| crystal | symmetry | system | theory | remark | result |
|---|---|---|---|---|---|
| pristine Mo(110) | - | C atom (in C4H4S; bonded to H and 2 C, and to Mo of the surface; C-C 1.43 Å, C-surface Mo 2.59 Å) of reacted thiophene (rearranged), at a coverage of 0.89/nm² | RPBE ΔSCF on r2SCAN+rVV10 geometries | not checked against measurements; other products may be lower | core-level C 1s binding-energy shift (relative to C bonded to H and 2 C in gaseous thiophene, after adding the adsorbate-free surface's work function) -1.37 eV |
| hydroxylated monoclinic HfO2(-111) surface (2.3 terminal OH/nm², 2.3 bridging OH/nm²) | - | C atom (in C9H17HfN2O3; bonded to H, O and 2 C; one of 2 alike) of the adsorbed product of the step O-Hf(C5H5)(NMe2)2* + O3 → O-Hf(NMe2)2(C5H5O3)* (earlier: HfCp(NMe2)3 binds at O-H and loses NMe2 as HNMe2), at a coverage of 0.76/nm² | HSE06 ΔSCF on r2SCAN+rVV10 geometries | not checked against measurements; the product may have lower forms | C 1s core-level shift with respect to C bound to H, 2 C and Hf in gas-phase CpHf(NMe2)3 1.57 eV |
| α-cristobalite SiO2(101) surface with 4.9 single silanol groups per nm² | - | C atom (in C2H6AlO; bonded to 3 H and C) of the adsorbed product of the step O-AlEt2* + H2O → O-AlEt(OH)* + C2H6 (earlier: AlEt3 monomer binds at O-H and loses Et as C2H6), at a coverage of 0.61/nm² | r2SCAN ΔSCF on r2SCAN+rVV10 geometries | not checked against measurements; the product may have lower forms | ΔBE(C 1s) vs. C bonded to 3 H and C in AlEt3(g) -0.55 eV; initial-state part of the C 1s shift (relative to C bonded to 3 H and C in gaseous AlEt3) 0.03 eV; final-state (screening) part of the C 1s shift (relative to C bonded to 3 H and C in gaseous AlEt3) -0.58 eV |
| hydroxylated α-Al2O3(0001), with 15.3 bridging OH per nm² | - | C atom (bonded to H and 2 C; one of 5 alike) of intact adsorbed MgCp2, coverage 0.73 per nm² | PBEsol ΔSCF on r2SCAN+rVV10 geometries | not checked against measurements; partly dissociated, with a bond stretched by over 18% | shift in carbon 1s binding energy from that of carbon bonded to H, 2 C and Mg in gaseous bis(cyclopentadienyl)magnesium -2.74 eV |
| bare W(110) | - | C atom (in C8H22MoN4; bonded to 3 H and N; one of 5 alike) of reacted Mo(NMe2)4 (split into C8H22MoN4 (on W) and 2 × H (on W)), coverage 0.88 per nm² | RPBE ΔSCF on r2SCAN+rVV10 geometries | not checked against measurements; other products may be lower | core-level C 1s binding-energy shift (relative to C bonded to 3 H and N in gaseous Mo(NMe2)4, after adding the adsorbate-free surface's work function) -0.66 eV |
| bare Si(100), with buckled dimers (p(2×2)) | - | C atom (in C4H10AlO; bonded to 3 H and Al) of reacted AlMe2(OiPr) (split into C4H10AlO (on Si) and CH3 (on Si)), coverage 0.85 per nm² | r2SCAN ΔSCF on r2SCAN+rVV10 geometries | not checked against measurements; other products may be lower | C 1s core-level shift (CLS) referenced to C coordinated by 3 H and Al in the free Al(CH3)2(OiPr) molecule -0.51 eV; initial-state part of the C 1s shift (relative to C bonded to 3 H and Al in gaseous AlMe2(OiPr)) 1.46 eV; final-state (screening) part of the C 1s shift (relative to C bonded to 3 H and Al in gaseous AlMe2(OiPr)) -1.97 eV |
| OH-terminated amorphous InGaZnO4 (6.9 OH nm⁻²) | - | C atom (bonded to H and 2 C, and to In of the surface) of intact adsorbed MgCp2, at a coverage of 0.86/nm² | HSE06 ΔSCF on r2SCAN+rVV10 geometries | not checked against measurements; one small patch, and a learned potential made the glass; the surface is metastable, as it has a lower form; partly dissociated, with a bond stretched by over 18%; a bond of the surface opens | shift in carbon 1s binding energy from that of carbon bonded to H, 2 C and Mg in gaseous bis(cyclopentadienyl)magnesium -0.93 eV |
| 4H-SiC | - | sulfur-for-silicon substitution, 4H polytype, charge -2, on the Si site with 4 C at 1.88 to 1.89 Å, atom: C with 3 Si at 1.84 to 1.91 Å and 1 S at 1.86 Å, 1.9 Å from the defect | r2SCAN ΔSCF | such values missed their lab check | C 1s BE shift referenced to the same crystallographic site in the pristine host -0.46 eV; C 1s core-level binding energy shift relative to the average over C sites in the perfect crystal -0.49 eV; initial-state component of the carbon 1s XPS chemical shift, referenced to the same crystallographic site in the defect-free host -0.08 eV; final-state term of the C 1s CLS (referenced to the equivalent site in the defect-free bulk) -0.38 eV |
| bare cubic TaN(100), distorted | - | C atom (bonded to 3 H and Si) of intact adsorbed SiMe2(NMe2)2, coverage 0.65 per nm² | PBEsol ΔSCF on r2SCAN+rVV10 geometries | not checked against measurements; the thin slab distorts; the surface is metastable, as it has a lower form; partly dissociated, with a bond stretched by over 18%; the slab is probably too thin, so it may be 0.4 eV off; the hole is probably overscreened in this small cell | C 1s XPS chemical shift vs. C bonded to 3 H and Si in BDMADMS vapor with the adsorbate-free surface's work function added -0.91 eV |
| pristine CoSi2(111) terminated by a complete Si–Co–Si triple layer | - | C atom (bonded to 3 H and Si; one of 2 alike) of intact adsorbed SiMe2(NMe2)2, at a coverage of 0.91/nm² | r2SCAN ΔSCF on r2SCAN+rVV10 geometries | not checked against measurements; the hole is probably overscreened in this small cell | C 1s XPS chemical shift vs. C bonded to 3 H and Si in BDMADMS vapor with the adsorbate-free surface's work function added 0.64 eV; final-state (screening) part of the C 1s shift (relative to C bonded to 3 H and Si in gaseous SiMe2(NMe2)2, after adding the adsorbate-free surface's work function) -1.84 eV |
| monoclinic HfO2(001) between Ti3AlC(001) electrodes | - | C atom (bonded to 6 Ti at 2.02 to 2.21 Å; 3.0 Å from the defect's centre; 1.9 Å into the electrode from the electrode's outer plane) at interstitial O (4.1 Å into the electrode from the electrode's outer plane) in a stack | LAK ΔSCF on r2SCAN geometries | atoms' shifts narrowly missed their lab check; one small model of the interface; the stack's own moments are left out | XPS binding-energy shift of C 1s from the same atom's defect-free value 0.05 eV |
| ruthenium (0001) bearing a complete H adlayer in the fcc positions | - | C atom (in CHF3, which has no bond to the surface; bonded to H and 3 F) of reacted CF3 (turned into CHF3 (with H from the slab, with no bond to the surface)), at a coverage of 0.99/nm² | RPBE ΔSCF on r2SCAN+rVV10 geometries | not checked against measurements; other products may be lower | C 1s chemical shift from carbon bonded to 4 H in the free CH4 molecule, vacuum-referenced by adding the adsorbate-free surface's work function 5.71 eV |
| bare, unpassivated (110) RuAl | - | C atom (in C4H4S; bonded to H and C, and to Al and 2 Ru of the surface) of reacted thiophene (rearranged), at a coverage of 1.00/nm² | r2SCAN ΔSCF on r2SCAN+rVV10 geometries | not checked against measurements; other products may be lower | core-level C 1s binding-energy shift (relative to C bonded to H, C and S in gaseous thiophene, after adding the adsorbate-free surface's work function) -2.38 eV; initial-state part of the C 1s shift (relative to C bonded to H, C and S in gaseous thiophene, after adding the adsorbate-free surface's work function) 0.98 eV; final-state (screening) part of the C 1s shift (relative to C bonded to H, C and S in gaseous thiophene, after adding the adsorbate-free surface's work function) -3.36 eV |
| AlN(0001) with 0.75 ML NH2 and 0.25 ML NH3 together capping every top Al atom | - | C atom (bonded to 3 H and Al; one of 2 alike) of intact adsorbed AlMe2Cl, at a coverage of 1.00/nm² | PBEsol ΔSCF on r2SCAN+rVV10 geometries | not checked against measurements; the slab has an unscreened polarization field | chemical shift of the carbon 1s binding energy relative to carbon bound to 3 H and Al in vapour-phase dimethylaluminium chloride -2.80 eV |
| β-Si3N4(0001) surface with 6.0 NH2 and 6.0 NH groups per nm² | - | C atom (bonded to H, O and 2 C) of intact adsorbed AlMe2(OiPr), at a coverage of 0.67/nm² | HSE06 ΔSCF on r2SCAN+rVV10 geometries | not checked against measurements | C 1s CLS (zero at C attached to H, O and 2 C in gas-phase Me2AlOiPr) -1.80 eV |
| pristine Co(0001) | - | C atom (in C5MoO5; bonded to O and Mo, and to 3 Co of the surface; one of 2 alike) of reacted Mo(CO)6 (split into C5MoO5 (on Co) and CO (on Co)), at a coverage of 1.19/nm² | r2SCAN ΔSCF on r2SCAN+rVV10 geometries | not checked against measurements; other products may be lower | chemical shift ΔEb of the C 1s photoelectron line after adding the work function of the surface without adsorbates, taking C attached to O and Mo in gas-phase Mo hexacarbonyl as zero -3.24 eV; initial-state part of the C 1s shift (relative to C bonded to O and Mo in gaseous hexacarbonylmolybdenum, after adding the adsorbate-free surface's work function) -0.02 eV; final-state (screening) part of the C 1s shift (relative to C bonded to O and Mo in gaseous hexacarbonylmolybdenum, after adding the adsorbate-free surface's work function) -3.22 eV |
| pristine Cu(111) | - | C atom (in C5MoO5; bonded to O and Mo; one of 3 alike) of the adsorbed product of the step Mo(CO)6 → Mo(CO)5* + CO*, at a coverage of 1.14/nm² | PBEsol ΔSCF on r2SCAN+rVV10 geometries | not checked against measurements; the product may have lower forms | chemical shift ΔEb of the C 1s photoelectron line after adding the work function of the surface without adsorbates, taking C attached to O and Mo in gas-phase Mo hexacarbonyl as zero -2.40 eV |
| pristine Rh(111) | - | C atom (in CHO2; bonded to 2 O, and to Rh of the surface) of reacted HCOOH (split into CHO2 (on Rh) and H (on Rh)), at a coverage of 1.01/nm² | r2SCAN ΔSCF on r2SCAN+rVV10 geometries | not checked against measurements; other products may be lower | C 1s core-level shift relative to C bonded to H and 2 O in gas-phase HCOOH, with the work function of the adsorbate-free surface added -3.74 eV; initial-state part of the C 1s shift (relative to C bonded to H and 2 O in gaseous HCOOH, after adding the adsorbate-free surface's work function) 0.74 eV; final-state (screening) part of the C 1s shift (relative to C bonded to H and 2 O in gaseous HCOOH, after adding the adsorbate-free surface's work function) -4.48 eV |
| O-covered Ir(111) (0.25 ML, fcc sites, 2×2) | - | C atom (in CO; bonded to O, and to Ir of the surface) of reacted COS (split into CO (on Ir) and S (on Ir)), at a coverage of 0.98/nm² | PBEsol ΔSCF on r2SCAN+rVV10 geometries | not checked against measurements; other products may be lower | XPS chemical shift of C 1s vs. C bonded to O and S in the free COS molecule, corrected by adding the adsorbate-free surface's work function -3.37 eV |
| bare NiSi(010), in the setting Pnma, whose b is the shortest axis | - | C atom (in C3NiO3; bonded to O and Ni, and to Ni of the surface) of reacted Ni(CO)4 (split into C3NiO3 (on Ni and Si) and CO (on Ni)), coverage 0.89 per nm² | RPBE ΔSCF on r2SCAN+rVV10 geometries | not checked against measurements; the thin slab distorts; the surface is metastable, as it has a lower form; other products may be lower | XPS chemical shift of C 1s vs. C bonded to O and Ni in the free Ni(CO)4 molecule, corrected by adding the adsorbate-free surface's work function -3.20 eV |
| bare C54-TiSi2(001) | - | C atom (in C5H5Co; bonded to H, 2 C and Co; one of 5 alike) of reacted CoCp(CO)2 (split into C5H5Co (on Si and Ti), CO (on Ti) and CO (on Si and Ti)), coverage 0.64 per nm² | RPBE ΔSCF on r2SCAN+rVV10 geometries | not checked against measurements; the thin slab distorts; the surface is metastable, as it has a lower form; other products may be lower | core-level C 1s binding-energy shift (relative to C bonded to H, 2 C and Co in gaseous CoCp(CO)2, after adding the adsorbate-free surface's work function) -2.65 eV |
| monoclinic ZrO2 | P21/c, No. 14 | complex of hydrogen in an interstitial position and a carbon-for-oxygen substitution, charge +1, on the O site with 3 Zr at 2.05 to 2.16 Å, atom: C with 1 H at 1.09 Å, 1 O at 1.50 Å and 3 Zr at 2.20 to 2.83 Å, part of the defect | PBEsol ΔSCF on r2SCAN geometries | such values missed their lab check; less sure, as charge may have moved towards the hole | C 1s binding energy minus that of interstitial carbon in charge state +4 -7.89 eV |